Calculated properties

We ran MACE-MPA-0+D3(BJ) (machine-learned potential) on a neutral Oᵢ center in In₂Sc₂Y₃N₇ [Imm2, no. 44] (28-atom host supercell, chemical potentials taken from the elemental phases) and found that its E_form is -0.22 eV.
When a neutral V_N center (site 2 of 3) in Al₄In₂N₃P₃ [P3m1, no. 156] (48-atom host supercell, chemical potentials taken from the elemental phases) is calculated with r²SCAN, the E_form is 2.57 eV.